Simulation summary

Hf$_5$PbSe$_8$ [C2/m], -1% (100) biaxial strain | r2SCAN+rVV10 | longest Se–neighbour distance in the first coordination sphere: 3.111 Å | out-of-plane strain normal to (100): 0.764 %
TiMo3SSe7 [Cm], at 2 GPa | r2SCAN+D3(BJ) | longest Se–neighbour distance in the first coordination sphere: 2.602 Å | volume change: -3.901 %